[PBEsol] Zn3Al2Se6 (R3): m_h* (harmonic average over directions) = 0.812 m₀, modulus of rigidity (Hill average) = 24.25 GPa, polycrystalline Young's modulus (Hill) = 61.58 GPa, elastic tensor component C11 = 74.04 GPa, elastic tensor component C12 = 29.60 GPa, elastic tensor component C13 = 23.40 GPa
[r2SCAN] BaSn3Te4 (Pm-3m): m_h* (harmonic average over directions) = 0.071 m₀
[r2SCAN] Cu2O3 (Fdd2) (remark: doubtful): m_h* (harmonic average over directions) = 6.919 m₀
[BEEF-vdW] Al4AsSb3 (P3m1): m_h* (harmonic average over directions) = 0.192 m₀, modulus of rigidity (Hill average) = 29.89 GPa, polycrystalline Young's modulus (Hill) = 75.06 GPa, elastic tensor component C11 = 94.31 GPa, elastic tensor component C12 = 33.21 GPa
[TASK] GdOH (P4/nmm): m_h* (harmonic average over directions) = 0.923 m₀, highest spin moment of any atom = 6.755 μB
[PBEsol] BaSr2NiS2O2 (P1) (remark: doubtful: the gap is so narrow that the bands may be inverted): m_h* (harmonic average over directions) = 4.099 m₀
[vdW-DF-cx] Ca2Nb2O7 (C2/m) (remark: doubtful): m_h* (harmonic average over directions) = 1.792 m₀
[PBEsol] SrMgCdH6 (P312): m_h* (harmonic average over directions) = 0.591 m₀, modulus of rigidity (Hill average) = 16.91 GPa, polycrystalline Young's modulus (Hill) = 44.19 GPa, highest zone-center phonon frequency of the computed cell = 1305 cm⁻¹, Hill-averaged Poisson ratio = 0.306, isotropic aggregate V_P = 4.340 km/s
[LDA] Hf2ZrS4Se2 (P3m1): m_h* (harmonic average over directions) = 0.285 m₀
[HLE16] MgCdSi2As4 (I-4): m_h* (harmonic average over directions) = 0.262 m₀
[PBEsol] Ba3SrHf2S8 (C2) (remark: doubtful): m_h* (harmonic average over directions) = 1.882 m₀
[vdW-DF3-opt2] Ge4RuP4 (P1): m_h* (harmonic average over directions) = 1.116 m₀
[PBEsol] Cu4Zn2SiGeSe5S3 (P1): m_h* (harmonic average over directions) = 0.262 m₀, modulus of rigidity (Hill average) = 32.00 GPa, polycrystalline Young's modulus (Hill) = 84.25 GPa, highest zone-center phonon frequency of the computed cell = 464.5 cm⁻¹, mixing energy relative to Cu4Zn2Si2Se5S3 and Cu4Zn2Ge2Se5S3 in the P1 structure = -0.671 meV per atom, Hill-averaged Poisson ratio = 0.317
[LDA] MgSiO3 (R3c): m_h* (harmonic average over directions) = 1.728 m₀
[r2SCAN] Ag2Pb2Se3 (C2/m): m_h* (harmonic average over directions) = 0.442 m₀
[mBEEF] Ra3Sr3Te2O4 (P-1) (remark: doubtful): m_h* (harmonic average over directions) = 0.836 m₀
[vdW-DF3-opt1] AgHgBiF6 (P3) (remark: doubtful): m_h* (harmonic average over directions) = 6.869 m₀
[r2SCAN+D3(BJ)] HfZr2S4Se2 (P-3m1): m_h* (harmonic average over directions) = 0.345 m₀
[TPSS] KLiPdO2 (C2/m) (remark: doubtful): m_h* (harmonic average over directions) = 2.361 m₀
[PBEsol] Au2SnGeBr6 (R-3): m_h* (harmonic average over directions) = 0.232 m₀
[HISS] Cu4Fe2SiGeS8 (Pm): m_h* (harmonic average over directions) = 0.654 m₀, highest spin moment of any atom = 3.592 μB
[BEEF-vdW] HfSnPtSeS5 (P1) (remark: doubtful): m_h* (harmonic average over directions) = 0.935 m₀
[PBEsol] SrTaNO2 (P4mm): m_h* (harmonic average over directions) = 0.474 m₀, modulus of rigidity (Hill average) = 91.38 GPa, polycrystalline Young's modulus (Hill) = 229.9 GPa, elastic tensor component C11 = 381.4 GPa, elastic tensor component C12 = 99.01 GPa
[r2SCAN+SOC] SrGa2P2 (R-3m): m_h* (harmonic average over directions) = 0.139 m₀